First-principles data

Q: What does PET-OMAD-S (machine-learned potential) give for Sc6CN2(100) [C2/m] (20.6 Å film)?
A: The surface energy is 1.09 J m⁻².

Q: What does PBEsol give for TaCrGaC(11-20) [P-3m1] (7.5 Å film)?
A: The surface energy is 2.71 J m⁻².

Task: estimate the PBEsol result for SrMgZn(11-20) [P-6m2] (12.0 Å film).
Answer: surface energy 0.68 J m⁻²

Q: What does PET-MAD-S 1.6 (machine-learned potential) give for K2AgAuS2(010) [C2/m] (9.5 Å film)?
A: The surface energy is 0.21 J m⁻².

Task: estimate the r²SCAN result for BaSrSi(100) [Pnma] (8.4 Å film).
Answer: surface energy 0.54 J m⁻²

Q: What does PBEsol give for the (100) surface of V7Cr [I4/mmm] (10.4 Å film)?
A: The surface energy is 2.78 J m⁻².

Q: What does r²SCAN give for Ti4AuIn3(110) [P4/mmm] (4.2 Å film)?
A: The surface energy is 1.41 J m⁻².

Task: estimate the PBEsol result for RbSb(001) [P2_12_12_1] (6.4 Å film).
Answer: surface energy 0.17 J m⁻²

Q: What does PET-MAD-S 1.6 (machine-learned potential) give for the (001) surface of TaPt2 [Cmcm] (11.8 Å film)?
A: The surface energy is 1.88 J m⁻².

Q: What does PET-MAD-S 1.6 (machine-learned potential) give for Ba2Ag(010) [Pnma] (4.8 Å film)?
A: The surface energy is 0.43 J m⁻².

Task: estimate the PBEsol result for BaPdAg2In4(10-10) [R-3m] (6.7 Å film).
Answer: surface energy 0.82 J m⁻²

Q: What does r²SCAN+D3(BJ)-ATM give for YScN2(110) [I4_1/amd] (6.6 Å film)?
A: The surface energy is 2.42 J m⁻².

Q: What does HSE12s give for FeRhNi2(100) [I4/mmm] (5.3 Å film) (remark: doubtful: it includes the strain energy of another functional's geometry)?
A: The surface energy is 1.58 J m⁻².

Task: estimate the PBEsol result for Ti2Sn(001) [Cmcm] (6.6 Å film).
Answer: surface energy 1.81 J m⁻²

Task: estimate the PET-OMAD-S (machine-learned potential) result for AlB2-type ScZn2(11-20) (10.7 Å film).
Answer: surface energy 1.55 J m⁻²

Q: What does EAM (force field) give for PtAgCu2(110) [P4/mmm] (3.9 Å film)?
A: The surface energy is 1.80 J m⁻².